- HfAuAl (P6_3/mmc), neutral Au self-interstitial, 36-atom cell: PBEsol N(E) within ~0.4 eV of EF 0.572 states/eV per atom
- Hf6FeSe2 (P31m), neutral missing Se atom, 27-atom cell: r2SCAN-L N(E) within ~0.4 eV of EF 0.793 states/eV per atom
- La2PdCu3As4 (C222): r²SCAN N(E) within ~0.4 eV of EF 0.299 states/eV per atom
- YPdAu4 (R3m), substitutional Zn impurity at the Au site (6-fold site), 1 in 16: HSEsol N(E) within ~0.4 eV of EF 0.359 states/eV per atom
- hP12-WB2 (P63/mmc), Pd substituting for W, 25% Pd: r²SCAN N(E) within ~0.4 eV of EF 0.228 states/eV per atom
- Ti3Ta3Ge4 (C2), neutral Ge antisite on the Ta site (6-fold site), 30-atom cell: HSE06 N(E) within ~0.4 eV of EF 0.351 states/eV per atom
- MgNi4Zn (F-43m), Ag substituting for Zn, 1 in 4: HSE12s N(E) within ~0.4 eV of EF 0.578 states/eV per atom
- Sc2ZnGa (P4/mmm), substitutional Sn impurity at the Ga site, 1 in 8: PBEsol N(E) within ~0.4 eV of EF 0.635 states/eV per atom